Computed values

transition state for gas-phase oxidative addition of SiH2Cl2 to IrCl3 to give IrH(SiHCl2)Cl3, step 1 of 2 on the triplet surface; ωB97X-D3(BJ); length of the Si–H bond that is cleaved in the reaction: 1.49 Å; Si–H Mayer BO (bond cleaved in the reaction): 0.88; Ir–Si distance (bond formed in the reaction): 2.96 Å; Ir-Si MBO (bond formed on reaction): 0.08; Ir–H distance (bond formed in the reaction): 2.29 Å; Ir-H MBO (bond formed on reaction): 0.07
intermediate in the aqueous cleavage of the Si-H bond of SiH-H on an edge of a ten-atom cage cut from silicon and capped with H, as on a (100) face (a cluster model of silicon) by HF2⁻ with NH4⁺, 3 further explicit waters, etchant at 1 mol/L, its parts already together, associative path; at this point: adduct; B3LYP-D4/C-PCM; interatomic distance r(Si-H) for the bond to the departing group: 1.491 Å; d(Si–F) of the new bond: 1.855 Å; ∠(new bond, bond to LG): 88 deg
gas-phase ligand exchange between SiH2I2 and In(CH3)3 to form SiHI2CH3 and InH(CH3)2; ωB97X-D3(BJ); Si–H interatomic distance for the bond that reacts in the first reactant: 1.48 Å; MBO of the reacting Si–H bond in reactant 1: 0.94; q_Hirshfeld(Si) in the first reactant: 0.24 e; In–C bond length (reacting bond, second reactant): 2.15 Å; Mayer bond index for the In-C bond that reacts in the second reactant: 1.03; Hirshfeld charge of the indium atom in the second reactant: 0.60 e
intermediate in the aqueous cleavage of the Si-H bond of Si(OSiH3)(SiH3)2-H (a cluster model of silicon's native oxide) by F⁻ with NH4⁺, 3 further explicit waters, etchant at 1 mol/L, its parts already together, associative path; at this point: adduct; B3LYP-D4/C-PCM; interatomic distance r(Si-H) for the bond to the departing group: 1.492 Å; d(Si–F) of the new bond: 1.870 Å; ∠(new bond, bond to LG): 87 deg
second transition state in the aqueous cleavage of the Si-H bond of SiH(GeH3)(OH)-H (a cluster model of SiGe) by HF2⁻, 3 further explicit waters, etchant at 1 mol/L, associative path; at this point: Si-H breaks and H transfer; B3LYP-D4/C-PCM; interatomic distance r(Si-H) for the bond to the departing group: 1.822 Å; unsigned wavenumber of the imaginary mode: 380 cm^-1
Pt(CH2CHCH2)2 + SiH4 → PtH(CH2CHCH2)2(SiH3) (gas phase, oxidative addition); ωB97X-D3(BJ); interatomic distance of the former Si–H bond in the product: 2.46 Å; residual Si···H Mayer bond order in the product after cleavage of that bond: 0.14; d(Pt–Si) of the new bond in the product: 2.33 Å; Mayer bond order of the new Pt-Si bond in the product: 0.89; d(Pt–H) of the new bond in the product: 1.58 Å; Mayer bond order of the new Pt-H bond in the product: 0.78
gas-phase protolysis SiH(N(CH3)2)3 + CH3SH → Si(N(CH3)2)3(SCH3) + H2; ωB97X-D3(BJ); Si–H interatomic distance for the bond that reacts in the first reactant: 1.49 Å; MBO of the reacting Si–H bond in reactant 1: 0.97; q_Hirshfeld(Si) in the first reactant: 0.41 e; H–S bond length (reacting bond, second reactant): 1.34 Å; Mayer bond index for the H-S bond that reacts in the second reactant: 0.98
intermediate in the aqueous cleavage of the Si-H bond of SiH2(GeH3)-H (a cluster model of SiGe) by F⁻ with NH4⁺, 3 further explicit waters, etchant at 1 mol/L, its parts already together, associative path; at this point: adduct; B3LYP-D4/C-PCM; interatomic distance r(Si-H) for the bond to the departing group: 1.488 Å; d(Si–F) of the new bond: 1.833 Å; ∠(new bond, bond to LG): 89 deg
insertion reaction SiH(CH3)3 + GeH2 → CH3Si(CH3)2GeH3 in the gas phase; ωB97X-D3(BJ); Si–H interatomic distance for the bond that reacts in the first reactant: 1.49 Å; MBO of the reacting Si–H bond in reactant 1: 0.94; q_Hirshfeld(Si) in the first reactant: 0.36 e
gas-phase ligand exchange between SiHCl3 and SnCl4 to form SiCl4 and SnHCl3; ωB97X-D3(BJ); Si–H interatomic distance for the bond that reacts in the first reactant: 1.47 Å; MBO of the reacting Si–H bond in reactant 1: 0.94; q_Hirshfeld(Si) in the first reactant: 0.35 e; Sn–Cl bond length (reacting bond, second reactant): 2.28 Å; Mayer bond index for the Sn-Cl bond that reacts in the second reactant: 1.04; Hirshfeld charge of the tin atom in the second reactant: 0.56 e
SiH(SiH3)(OH)–H species in the aqueous phase, initial state, bond at the dash not yet attacked; B3LYP-D4/C-PCM; interatomic distance r(Si-H) for the bond to the departing group: 1.489 Å
second transition state in the aqueous cleavage of the Si-H bond of SiH3-H by NH2O⁻, 3 further explicit waters, etchant at 1 mol/L, associative path; at this point: Si-H breaks and H transfer; B3LYP-D4/C-PCM; interatomic distance r(Si-H) for the bond to the departing group: 2.041 Å; unsigned wavenumber of the imaginary mode: 753 cm^-1
the first transition state in the aqueous cleavage of the Si-H bond of SiH(OH)2-H by OH⁻, 3 further explicit waters, etchant at 1 mol/L, associative path; at this point: Si-O forms; B3LYP-D4/C-PCM; interatomic distance r(Si-H) for the bond to the departing group: 1.480 Å; unsigned wavenumber of the imaginary mode: 161 cm^-1; bond-forming Si–O distance: 2.457 Å; angle between the forming bond and the leaving-group bond: 76 deg
gas-phase TS for protolytic formation of SiF2I2 from SiHFI2 and HF with release of H2, on the singlet surface; ωB97X-D3(BJ); length of the Si-H bond being cleaved: 1.67 Å; Mayer bond order for the Si-H bond being cleaved: 0.53; length of the H-F bond being cleaved: 1.19 Å; Mayer bond order for the H-F bond being cleaved: 0.37; r(Si–F) for the bond being formed: 1.92 Å; MBO of the forming Si–F bond: 0.59
gas-phase ligand exchange between SiH3N(CH3)2 and SiF4 to form SiH2FN(CH3)2 and SiHF3; ωB97X-D3(BJ); Si–H interatomic distance for the bond that reacts in the first reactant: 1.49 Å; MBO of the reacting Si–H bond in reactant 1: 0.95; q_Hirshfeld(Si) in the first reactant: 0.34 e; Si–F bond length (reacting bond, second reactant): 1.57 Å; Mayer bond index for the Si-F bond that reacts in the second reactant: 1.20; Hirshfeld charge of the silicon atom in the second reactant: 0.69 e
the transition state in the aqueous cleavage of the Si-H bond of Si-H on the dimer of a nine-atom cage cut from Si(100) and capped with H (a cluster model of silicon) by acid hydrolysis with H3O⁺, 3 further explicit waters, etchant at 1 mol/L, direct path with no adduct; at this point: Si-O forms, Si-H breaks and H transfer; B3LYP-D4/C-PCM; interatomic distance r(Si-H) for the bond to the departing group: 1.706 Å; unsigned wavenumber of the imaginary mode: 883 cm^-1; bond-forming Si–O distance: 1.806 Å; angle between the forming bond and the leaving-group bond: 81 deg
transition state in the aqueous cleavage of the Si-H bond of Si-H on the dimer of a nine-atom cage cut from Si(100) and capped with H (a cluster model of silicon) by HF with H3O⁺, 3 further explicit waters, etchant at 1 mol/L, its parts already together, direct path with no adduct; at this point: Si-F forms, Si-H breaks and H transfer; B3LYP-D4/C-PCM; interatomic distance r(Si-H) for the bond to the departing group: 1.695 Å; unsigned wavenumber of the imaginary mode: 914 cm^-1; bond-forming Si–F distance: 1.723 Å; angle between the forming bond and the leaving-group bond: 81 deg
gas-phase ligand exchange between SiHCl3 and Ga(CH3)3 to form SiCl3CH3 and GaH(CH3)2; ωB97X-D3(BJ); Si–H interatomic distance for the bond that reacts in the first reactant: 1.47 Å; MBO of the reacting Si–H bond in reactant 1: 0.94; q_Hirshfeld(Si) in the first reactant: 0.35 e; Ga–C bond length (reacting bond, second reactant): 1.97 Å; Mayer bond index for the Ga-C bond that reacts in the second reactant: 1.03; Hirshfeld charge of the gallium atom in the second reactant: 0.52 e
second transition state in the aqueous cleavage of the Si-H bond of Si(SiH3)3-H (a cluster model of silicon) by HF, 4 further explicit waters, etchant at 1 mol/L, associative path; at this point: Si-H breaks and H transfer; B3LYP-D4/C-PCM; interatomic distance r(Si-H) for the bond to the departing group: 1.866 Å; unsigned wavenumber of the imaginary mode: 792 cm^-1
second transition state in the aqueous oxidation of the Si-H bond of Si(OSiH3)(SiH3)2-H (a cluster model of silicon's native oxide) by ClO⁻, 3 further explicit waters, etchant at 1 mol/L, multistep oxidation; at this point: H-O forms, Si-H breaks and O-Cl breaks; B3LYP-D4/C-PCM; interatomic distance r(Si-H) for the bond to the departing group: 1.600 Å; unsigned wavenumber of the imaginary mode: 311 cm^-1
product complex of the gas-phase ligand exchange SiH2(CH2CH3)(N(CH3)2) + Zn(C2H5)2 → SiH(CH2CH3)2(N(CH3)2) + ZnH(C2H5), in the singlet electronic state; ωB97X-D3(BJ); length of the Si–H bond that is cleaved in the reaction: 3.52 Å; Si–H Mayer BO (bond cleaved in the reaction): 0.00; length of the Zn–C bond that is cleaved in the reaction: 3.77 Å; Zn–C Mayer BO (bond cleaved in the reaction): 0.00; Si–C distance (bond formed in the reaction): 1.87 Å; Si-C MBO (bond formed on reaction): 1.09